Q: What does r2SCAN give for Ga incorporated on the Al sublattice (site 2 of 3) in La2Ag3CuAl4 [#115] (25% Ga-doped)?
A: The electronic DOS in a window of about ±0.4 eV centered on the Fermi energy is 0.572 states/eV per atom.

Q: What does r2SCAN give for SrAg3Ga9 [#2]?
A: The electronic DOS in a window of about ±0.4 eV centered on the Fermi energy is 0.320 states/eV per atom.

Q: What does HISS give for Br incorporated on the Se sublattice in Cu2HgSnSe2Te2 [#5] (1 of 8 replaced)?
A: The electronic DOS in a window of about ±0.4 eV centered on the Fermi energy is 0.089 states/eV per atom.

Task: estimate the HSE06 result for P incorporated on the Se sublattice (next to 1 Nb and 2 Ti) in a sheet of Nb2TiSe6 (1 of 18 replaced).
Answer: electronic DOS in a window of about ±0.4 eV centered on the Fermi energy 0.337 states/eV per atom

Q: What does PBEsol give for neutral N at an interstitial site in Ni3InSn5 [#191] (simulation box of 27 atoms) (remark: doubtful: it relaxed to a cell whose proportions differ from the given one's by over 8%)?
A: The electronic DOS in a window of about ±0.4 eV centered on the Fermi energy is 0.531 states/eV per atom.

Task: estimate the TM result for Mn2Fe3Ge3 [#166] (remark: doubtful).
Answer: electronic DOS in a window of about ±0.4 eV centered on the Fermi energy 0.591 states/eV per atom, spin polarization around the Fermi energy 35.34 % and largest on-site spin moment 2.423 μB

Q: What does PBEsol give for As incorporated on the Si sublattice (6-fold site) in Hf2Ni12Si7 [#147] (1 of 14 replaced) (remark: doubtful: the average over energy may be far from the value at the Fermi level itself, and can even change the other way)?
A: The electronic DOS in a window of about ±0.4 eV centered on the Fermi energy is 0.516 states/eV per atom.

Task: estimate the r2SCAN+SOC result for La4Pd2Sn5 [C2/m].
Answer: electronic DOS in a window of about ±0.4 eV centered on the Fermi energy 0.468 states/eV per atom

Task: estimate the r2SCAN result for Ag substituting for Pd in Co3PdNi3 [R3] (1 in 4).
Answer: electronic DOS in a window of about ±0.4 eV centered on the Fermi energy 0.968 states/eV per atom, spin polarization around the Fermi energy -73.14 %, total spin magnetic moment of the cell 31.8 μB and largest on-site spin moment 2.016 μB

Q: What does r2SCAN give for Hf2ZrTiN2 [#38]?
A: The electronic DOS in a window of about ±0.4 eV centered on the Fermi energy is 0.429 states/eV per atom.

Task: estimate the BEEF-vdW result for a neutral missing Ca atom in Ca2Pt4ZnSn3 [#115] (simulation box of 30 atoms).
Answer: electronic DOS in a window of about ±0.4 eV centered on the Fermi energy 0.516 states/eV per atom

Q: What does r2SCAN+rVV10+SOC give for Cu substituting for Au in SrMgAu2Ge2 [C2/m] (1 in 8)?
A: The electronic DOS in a window of about ±0.4 eV centered on the Fermi energy is 0.375 states/eV per atom.

Task: estimate the BEEF-vdW result for YZrSb [#139].
Answer: electronic DOS in a window of about ±0.4 eV centered on the Fermi energy 0.957 states/eV per atom

Q: What does r2SCAN+SOC give for a neutral Al-on-Ag antisite defect in CaYAgAl [#216] (simulation box of 32 atoms)?
A: The electronic DOS in a window of about ±0.4 eV centered on the Fermi energy is 0.485 states/eV per atom.

Q: What does HSE06 give for a neutral missing Al atom in Zr6AlC4 [#11] (simulation box of 44 atoms)?
A: The electronic DOS in a window of about ±0.4 eV centered on the Fermi energy is 0.325 states/eV per atom.

Q: What does PBEsol give for CuCoCr4S8 [F-43m] (remark: doubtful)?
A: The electronic DOS in a window of about ±0.4 eV centered on the Fermi energy is 0.402 states/eV per atom, the spin polarization around the Fermi energy is 66.71 % and the largest on-site spin moment is 2.455 μB.